crystal & space group & system & method & remark & result \\
\hline
the reaction cyclo[CCHCHCHCHCH]* → cyclo[CCCHCHCHCH]* + H* on Mo/Si-terminated tetragonal MoSi2(110) & - & - & optB88-vdW//rev-vdW-DF2 & not checked against measurements & surface reaction energy ΔE, each adsorbate in its own cell -0.32 eV \\
diamond cubic Si & Fd-3m, #227 & hydrogen–tellurium complex (H_i–Te_Si), charge +1, C3v symmetry, local vibrational mode: the highest of 2, mainly a stretch of Si-H & r²SCAN & - & Δω_harm (H→D at the defect) -550.5 cm-1; harmonic H/D frequency ratio with the defect's H replaced by D 1.395; isotopic shift Δν in the harmonic approximation (³⁰Si relative to ²⁸Si at a site 1.52 Å from the H of the defect) -1.8 cm-1 \\
w-Al0.75Sc0.25N:B with B at 8.33% of cation sites & - & (0001) film at -3% biaxial strain, one quasi-random Al32Sc12B4N48 cell & LDA & the same calculation in r2SCAN+rVV10 missed its lab check & high-frequency dielectric constant perpendicular to the c axis 5.32; electronic contribution-only relative permittivity ε∞,33, 3 ∥ c 5.52 \\
w-GaN:Y with Y at 16.7% of cation sites & - & (0001) film at +1% biaxial strain, one quasi-random Ga40Y8N48 cell & r²SCAN & not checked against measurements & lattice constant a 3.325 Å; c 5.217 Å \\
SiBr4 adsorbed on bare Ge(100), with buckled dimers (p(2×2)) & - & coverage 0.78 per nm², reacted: split into SiBr3 (on Ge) and Br (on Ge), 1 Br-Si bond opened & ωB97M-V//r2SCAN+rVV10 & the same calculation in r2SCAN+rVV10 missed its lab check; other products may be lower & adsorption energy of the reacted state relative to the gas-phase molecule (negative if exothermic) -2.37 eV \\
the reaction CF3CO* → CF3* + CO* on Rh(111) precovered with 4.0 CO per nm² & - & 1.01 nm² cell & rev-vdW-DF2 & not checked against measurements & surface reaction energy ΔE, each adsorbate in its own cell -0.73 eV \\
short-circuited Pt(001)/BaTiO3(001)/Pt(001) capacitor with a tetragonal P4mm film & - & 17 cation planes thick, ending in BaO, at -2% biaxial strain, fcc Pt strained to fit the film, abrupt single-domain model, planes counted from the interface that the polarization points away from & r2SCAN+rVV10 & not checked against measurements & layer-resolved out-of-plane cation–anion polar shift (cation layer 7) 0.22 Å; layer-resolved out-of-plane cation–anion polar shift (cation layer 8) 0.21 Å; layer-resolved out-of-plane cation–anion polar shift (cation layer 9) 0.22 Å; layer-resolved out-of-plane cation–anion polar shift (cation layer 10) 0.21 Å; layer-resolved out-of-plane cation–anion polar shift (cation layer 11) 0.21 Å; layer-resolved out-of-plane cation–anion polar shift (cation layer 12) 0.21 Å \\
4H-SiC & P63mc & B on C's site next to B on C's site, 4H polytype, charge +1, spin 1/2, on the quasi-cubic site of C and the quasi-cubic site of C, about C1 symmetry, nucleus: Si with 3 C at 1.88 to 1.89 Å and 1 B at 1.97 Å, 1.97 Å from the atom with the most spin & DD-PBE0 on HSE06 geometries & probably depends on the cell's size; the isotropic part lacks core polarization & ²⁹Si a_iso 11.5 MHz; ²⁹Si anisotropic HFCC A_aniso (A∥ = A_iso + 2A_aniso) -5.87 MHz \\
clean (111) surface of iridium & - & surface Ir atom (bonded to H and 9 Ir, and to Se of the adsorbate; 0.1 Å above the adsorbate-free surface's top heavy atom) beside reacted H2Se (split into Se (on Ir) and 2 × H (on Ir)), coverage 0.98 per nm² & r2SCAN on r2SCAN+rVV10 geometries & other products may be lower & initial-state Bader charge of Ir (no core hole) 0.00 e; Bader charge on Ir in the core-hole state, including the charge of the hole -0.15 e \\
WCl4⁻ formation through loss of neutral NH2 in DEA to gaseous WCl4(NH2) & - & - & ωB97M-V//ωB97X-D3(BJ) & not checked against measurements & thermochemical reaction threshold ΔE(0 K) 0.74 eV \\
gas-phase reaction CF3Cl → CF2Cl + F & - & - & a collision-limit estimate on CCSD(T)//PBE0-D3(BJ) & not checked against measurements & upper bound on log10(k∞/s⁻¹) at 200 °C -37.9; upper bound on log10(k∞/s⁻¹) at 300 °C -28.1; upper bound on log10(k∞/s⁻¹) at 400 °C -21.2 \\
vacuum-separated HfO2 (-101) slab containing 6 cation layers and constructed from the monoclinic structure (space group P21/c) & - & bare & r2SCAN+rVV10 & not checked against measurements & tensile surface stress along the 5.18 Å in-plane lattice vector (compression negative) -4.14 N/m; surface stress ⊥ 5.18 Å cell edge (+ tensile, − compressive) 1.46 N/m; magnitude of the surface shear stress along the 5.18 Å cell edge 0.02 N/m \\
O₂Si-back-bonded Si dangling bond near the SiO2/Si(110) interface & - & 1.4 Å into the amorphous SiO2 from interface 1 & HSE06 & one site in one model; shallow levels aren't counted & energetically favored charge state with EF at the VBM of silicon 1 e; stable charge state with the Fermi level at the conduction band minimum of Si 0.00 e \\
a-InGaZnO (In:Ga:Zn = 3:1:1) with one O atom replaced by N & - & at an O site originally bonded to Ga at 1.87 Å, In at 2.18 Å, In at 2.25 Å, In at 2.30 Å & DD-PBE0 & a learned potential made the glass; not checked against measurements, and a related check on crystals missed; a single hole may be bound too weakly; one site in one model & U_eff -0.11 eV \\
gas-phase dissociative ionization e⁻ + SMe → CH3 + S⁺ + 2 e⁻ & - & parent molecule: methanethiyl radical & r2SCAN-D4//ωB97X-D3(BJ) & not checked against measurements & thermochemical reaction threshold ΔE(0 K) 13.42 eV \\
β-N4Si3 & - & substitutional germanium impurity at the silicon site (GeSi), neutral & HSE06 & - & smallest eigenvalue of the on-site force-constant matrix of Ge 31.5 eV/Å²; on-site force constant of Ge along the intermediate principal axis 34.7 eV/Å²; Ge self-force constant along the stiffest principal axis 38.5 eV/Å² \\
a-InGaZnO (In:Ga:Zn = 1:1:2) & - & Zn atom (with a share of the trapped electrons; neighbours O at 1.96, 2.01 and 2.10 Å; nearest metal In at 2.75 Å; 1.94 Å from the defect) at an O vacancy holding one H (charge -1; as H on metal; the missing O was bonded to 2 In and 2 Zn; nearest metals In at 1.7 Å, Zn at 1.9 Å, Zn at 2.0 Å, Zn at 2.6 Å and Zn at 3.3 Å) & r²SCAN & such values missed their lab check; a learned potential made the glass; it may ionize in a larger cell; metals trap two of the electrons, and in HSE06 such forms are almost never as stable as charge +1; includes a lasting rearrangement of the glass & ⁶⁷Zn C_Q 13.1 MHz; asymmetry ηQ of the quadrupole coupling tensor 0.80 \\
α-cristobalite SiO2(101) with 4.9 single silanols per nm² & - & reaction O-Ta(NMe2)4* + H → O-Ta(NMe2)3(NMeCH2)* + H2 (hydrogen abstraction by a radical; following O-H* + Ta(NMe2)5 → O-Ta(NMe2)4* + HNMe2; the grafted Ta is bonded to one O of the surface), 1.63 nm² cell & r2SCAN+rVV10 & - & ΔZPE‡ (transition state minus adsorbed state) -0.05 eV; ΔE_ZPE of the TS with respect to the separated reactants -0.05 eV; zero-point energy correction to the adsorption energy before reaction 0.01 eV; difference in zero-point energy between the separated products and the separated reactants (products minus reactants) -0.08 eV \\
Si(001)-(2×1)-H surface & - & reaction SiH4(g) + H* → SiH3* + H2(g) (exchange with a surface group; the two bonds swap partners) at a surface Ge atom next to Ge, 2.36 nm² cell & transition-state theory on rev-vdW-DF2//r2SCAN+rVV10 & not checked against measurements & log10 of the reaction rate per free site in s⁻¹ from the gas at 1 Torr and 400 °C -12.2; log10 of the reaction rate per free site in s⁻¹ from the gas at 1 Torr and 600 °C -8.5; log10 of the reaction rate per free site in s⁻¹ from the gas at 1 Torr and 800 °C -6.1; log10 of the reaction rate per free site in s⁻¹ from the gas at 1 Torr and 1000 °C -4.5 \\
Si-terminated Mo3Si(110) with one Mo atom 0.6 Å below the surface replaced by Sn & - & - & rev-vdW-DF2 & - & Sn height above the topmost atoms of the clean surface 0.02 Å; Δr(Sn) relative to the lattice site 0.61 Å; distance between Sn and the closest Si atom 2.68 Å; distance between Sn and the closest Mo atom 2.99 Å; net charge on tin (Bader partitioning) 0.27 e; maximum displacement of the host atoms 0.18 Å \\
amorphous In-Ga-Zn oxide (In:Ga:Zn = 1:2:1) & - & O atom (of a hydroxyl; neighbours Zn at 2.02 Å (which has 5 O), Zn at 2.19 Å (4 O), In at 2.21 Å (5 O); H at 0.978 Å; 0.98 Å from the defect) at interstitial H (charge +1; as a hydroxyl; nearest metals Zn at 2.3 Å, Ga at 2.5 Å, In at 2.7 Å, Zn at 2.8 Å and Ga at 3.0 Å), 1 eV broadening, energy scale calibrated to ZnO's measured peak & r2SCAN with half a core hole & such values missed their lab check; a learned potential made the glass; includes a lasting rearrangement of the glass & leading-edge position of the O K-edge XAS at σ_abs = 0.25 Mb 533.62 eV; center of gravity of the O K-edge absorption from 528 to 548 eV 540.13 eV; O K-edge XAS peak position (1st of 2 peaks) 539.5 eV; energy of the 2nd of 2 peaks in the O K-edge XANES 546.2 eV \\
cubic AlPt & P2_13, #198 & freestanding [100]-oriented nanowire, 0.87 nm in diameter,, 20 atoms per repeat, as Al10Pt10, 300 K, current along the wire & PBEsol + non-self-consistent spin-orbit coupling on rescaled r2SCAN geometries & not checked against measurements & conductance in the ballistic limit (Fermi energy shifted by -0.2 eV) 2.52 G₀; conductance in the ballistic limit (Fermi energy shifted by -0.1 eV) 2.98 G₀; conductance in the ballistic limit (Fermi energy shifted by +0.1 eV) 2.56 G₀; conductance in the ballistic limit (Fermi energy shifted by +0.2 eV) 2.23 G₀ \\
adsorbed CHCHCO on Ru(0001) & - & - & r2SCAN+rVV10//rev-vdW-DF2 & the same calculation in rev-vdW-DF2 missed its lab check & formation energy (gas-phase references: CH4, H2O, H2) 2.94 eV \\
native oxide of tungsten, modeled as amorphous WO3 with 4.1 OH per nm² & - & reaction Hacac → acac* + H* (by O-H scission; Hacac = acetylacetone (enol)), 1.46 nm² cell & r2SCAN+rVV10 & this method missed its lab check on barriers; from a constrained structure, not a true saddle; one patch of a glass that a learned potential made & activation barrier from the adsorbed state 0.72 eV; transition-state level, with the zero of energy at the separated reactants -0.40 eV \\